Simulation summary

Crystal	Space group	Theory	Result	observed
Li5ON	P-6m2, No. 187	DFT-HSE06	theoretical smallest valence-to-conduction band separation at the same k-point 2.42 eV	-
CsH (cesium hydride)	Pm-3m, No. 221	DFT-HSE06	theoretical smallest valence-to-conduction band separation at the same k-point 1.77 eV	CsH (Fm-3m): band gap 4.4 eV (at zero pressure)
TlCl3	Fdd2	DFT-r2SCAN	theoretical smallest valence-to-conduction band separation at the same k-point 2.05 eV	-
SrBi2O6	P-31m, No. 162	DFT-HSE06	theoretical smallest valence-to-conduction band separation at the same k-point 2.95 eV; theoretical Eg (with SOC) 2.84 eV	optical gap 2.0 eV (diffuse reflectance)
Lu2Bi2Hf3S12	C2/m, No. 12	DFT-HSE06	theoretical smallest valence-to-conduction band separation at the same k-point 2.02 eV	-
NaBeAs	P6_3/mmc, No. 194	DFT-HSE06	theoretical smallest valence-to-conduction band separation at the same k-point 2.16 eV	-
BaAs2O6	P-31m, No. 162	DFT-HSE06	theoretical smallest valence-to-conduction band separation at the same k-point 5.76 eV	-
Fe2GeS4 (iron germanium sulfide)	I-42m, No. 121	DFT-r2SCAN	theoretical smallest valence-to-conduction band separation at the same k-point 0.50 eV	Fe2GeS4 (Pnma): band gap 1.36 eV (direct)